First-principles data

Q: What does r²SCAN+rVV10 give for Ca$_{2}$C$_{3}$ (space group C2/m, no. 12)?
A: The ΔE$_{f}$ is -0.30 eV/atom.

Q: What does r²SCAN+U give for FeMo$_{3}$O$_{6}$ (space group R3, no. 146)?
A: The ΔE$_{f}$ is -1.86 eV/atom.

Task: estimate the DFT (r2SCAN) result for Ca$_{2}$GaZr$_{2}$N$_{5}$ (space group P3m1, no. 156).
Answer: ΔE$_{f}$ -1.49 eV/atom

Task: estimate the DFT (r2SCAN) result for GaMo$_{3}$O$_{6}$ (space group R3, no. 146).
Answer: ΔE$_{f}$ -1.84 eV/atom

Task: estimate the DFT (r2SCAN) result for SrMnN$_{2}$ (space group P4/nmm, no. 129).
Answer: ΔE$_{f}$ -0.76 eV/atom

Q: What does DFT (r2SCAN) give for Ag$_{2}$Mg$_{2}$SiO$_{5}$ (space group I4/mcm, no. 140)?
A: The ΔE$_{f}$ is -1.88 eV/atom.

Task: estimate the DFT (r2SCAN) result for Ni$_{3}$Pd$_{9}$B$_{2}$ (space group P$\bar{3}$m1, no. 164).
Answer: ΔE$_{f}$ -0.03 eV/atom

Task: estimate the DFT (r2SCAN) result for CaMn$_{2}$Co$_{5}$ (space group R$\bar{3}$m, no. 166).
Answer: ΔE$_{f}$ 0.04 eV/atom

Q: What does DFT (r2SCAN) give for CuScO (space group P$\bar{1}$, no. 2)?
A: The ΔE$_{f}$ is -2.15 eV/atom.

Task: estimate the r²SCAN+rVV10 result for Cu5TeS4 (space group P-3m1).
Answer: ΔE$_{f}$ -0.21 eV/atom

Task: estimate the DFT (r2SCAN) result for Zn$_{3}$Ge$_{3}$N$_{4}$ (space group P$\bar{3}$m1, no. 164).
Answer: ΔE$_{f}$ 0.11 eV/atom

Task: estimate the DFT (r2SCAN) result for Fe$_{7}$CoRh$_{6}$ (space group P4/mmm, no. 123).
Answer: ΔE$_{f}$ -0.23 eV/atom